DFT results

Compound & Case & Method & Remark & Total electron ionization cross section at 100 eV [Å²] & Total electron ionization cross section at 200 eV [Å²] & Total electron ionization cross section at 500 eV [Å²] & Total electron ionization cross section at 1000 eV [Å²] \\
\hline
gaseous RuOF2 & name: difluorooxoruthenium & binary-encounter-Bethe (BEB) theory on Hartree-Fock orbitals with an ωB97M-V threshold & not checked against measurements; Hartree-Fock's electronic state may differ from DFT's & 7.06 & 6.48 & 4.29 & 2.73 \\
gaseous SeOCl2 & name: dichlorooxoselenium & binary-encounter-Bethe (BEB) theory on Hartree-Fock orbitals with an ωB97M-V threshold & not checked against measurements & 10.1 & 8.04 & 4.73 & 2.86 \\
gaseous PbCl2 & name: lead dichloride & binary-encounter-Bethe (BEB) theory on Hartree-Fock orbitals with an ωB97M-V threshold & not checked against measurements; too low, as an outer core shell is left out & 9.80 & 7.33 & 4.10 & 2.43 \\
gaseous TiCl2Br2 & name: dibromodichlorotitanium & binary-encounter-Bethe (BEB) theory on Hartree-Fock orbitals with an ωB97M-V threshold & not checked against measurements; Hartree-Fock's electronic state may differ from DFT's & 15.3 & 11.9 & 6.83 & 4.11 \\
gaseous BH2(iPr) & name: isopropylborane & binary-encounter-Bethe (BEB) theory on Hartree-Fock orbitals with an ωB97M-V threshold & not checked against measurements & 10.5 & 8.20 & 4.75 & 2.87 \\
gaseous SnH3(vinyl) & name: trihydrido(vinyl)tin & binary-encounter-Bethe (BEB) theory on Hartree-Fock orbitals with an ωB97M-V threshold & not checked against measurements & 9.26 & 6.99 & 3.95 & 2.36 \\
gaseous C2H3Cl & name: chloroethylene & binary-encounter-Bethe (BEB) theory on Hartree-Fock orbitals with an ωB97M-V threshold & not checked against measurements & 7.55 & 5.92 & 3.44 & 2.07 \\
gaseous SiFCl & name: chlorofluorosilylene & binary-encounter-Bethe (BEB) theory on Hartree-Fock orbitals with an ωB97M-V threshold & not checked against measurements & 6.62 & 5.28 & 3.13 & 1.91 \\
gaseous NCO & name: the neutral radical of the isocyanato ligand & binary-encounter-Bethe (BEB) theory on Hartree-Fock orbitals with an ωB97M-V threshold & not checked against measurements & 3.90 & 3.40 & 2.14 & 1.34 \\
gaseous TiF4(thf) & name: tetrafluoro(tetrahydrofuran)titanium & binary-encounter-Bethe (BEB) theory on Hartree-Fock orbitals with an ωB97M-V threshold & not checked against measurements; Hartree-Fock's electronic state may differ from DFT's & 16.5 & 14.5 & 9.25 & 5.81 \\
gaseous ScCl3(AsH3) & name: (arsine)trichloroscandium & binary-encounter-Bethe (BEB) theory on Hartree-Fock orbitals with an ωB97M-V threshold & not checked against measurements; Hartree-Fock's electronic state may differ from DFT's & 16.4 & 12.6 & 7.20 & 4.32 \\
gaseous NEt & name: ethylnitrene & binary-encounter-Bethe (BEB) theory on Hartree-Fock orbitals with an ωB97M-V threshold & not checked against measurements & 6.87 & 5.55 & 3.30 & 2.01 \\
gaseous Si(OH)2(OEt)2 & name: diethoxydihydroxysilane & binary-encounter-Bethe (BEB) theory on Hartree-Fock orbitals with an ωB97M-V threshold & not checked against measurements & 18.7 & 15.6 & 9.50 & 5.84 \\
gaseous iPrOH & name: isopropanol & binary-encounter-Bethe (BEB) theory on Hartree-Fock orbitals with an ωB97M-V threshold & not checked against measurements & 9.57 & 7.81 & 4.67 & 2.85 \\
gaseous GeOCl & name: chlorooxogermanium & binary-encounter-Bethe (BEB) theory on Hartree-Fock orbitals with an ωB97M-V threshold & not checked against measurements; its ionization threshold is unsure & 6.96 & 5.49 & 3.21 & 1.94 \\
gaseous InH2Br & name: bromodihydridoindium & binary-encounter-Bethe (BEB) theory on Hartree-Fock orbitals with an ωB97M-V threshold & not checked against measurements & 8.46 & 6.61 & 3.91 & 2.40 \\
gaseous FeOF & name: fluorooxoiron & binary-encounter-Bethe (BEB) theory on Hartree-Fock orbitals with an ωB97M-V threshold & not checked against measurements; its ionization threshold is unsure; Hartree-Fock's electronic state may differ from DFT's; a ground state's spin is unsure & 5.10 & 4.80 & 3.30 & 2.14 \\
gaseous GeFBr3 & name: tribromofluorogermane & binary-encounter-Bethe (BEB) theory on Hartree-Fock orbitals with an ωB97M-V threshold & not checked against measurements & 13.6 & 10.5 & 6.07 & 3.65 \\
gaseous TiCl4 & name: titanium tetrachloride & binary-encounter-Bethe (BEB) theory on Hartree-Fock orbitals with an ωB97M-V threshold & not checked against measurements; Hartree-Fock's electronic state may differ from DFT's & 14.3 & 11.2 & 6.53 & 3.95 \\
gaseous LaCl3(NCMe) & name: (acetonitrile)trichlorolanthanum & binary-encounter-Bethe (BEB) theory on Hartree-Fock orbitals with an ωB97M-V threshold & not checked against measurements; Hartree-Fock's electronic state may differ from DFT's & 19.8 & 15.4 & 8.89 & 5.35 \\
gaseous GaF2 & name: gallium difluoride & binary-encounter-Bethe (BEB) theory on Hartree-Fock orbitals with an ωB97M-V threshold & not checked against measurements & 4.58 & 4.28 & 2.97 & 1.96 \\
gaseous SiH3CH2SiH2Me & name: 1,3-disilabutane & binary-encounter-Bethe (BEB) theory on Hartree-Fock orbitals with an ωB97M-V threshold & not checked against measurements & 12.9 & 9.79 & 5.54 & 3.31 \\
gaseous HfCl4(C2H4) & name: tetrachloro(ethylene)hafnium & binary-encounter-Bethe (BEB) theory on Hartree-Fock orbitals with an ωB97M-V threshold & not checked against measurements; Hartree-Fock's electronic state may differ from DFT's & 19.5 & 15.3 & 8.88 & 5.35 \\
gaseous CrOBr3 & name: tribromooxochromium & binary-encounter-Bethe (BEB) theory on Hartree-Fock orbitals with an ωB97M-V threshold & not checked against measurements; its ionization threshold is unsure; Hartree-Fock's electronic state may differ from DFT's & 14.1 & 11.2 & 6.57 & 4.00 \\